crystal  symmetry  functional  bulk modulus B [GPa]
monoclinic Hg$_4$SeTe$_5$Zn$_2$  Cm  PET-MAD-S 1.6 (machine-learned potential)  42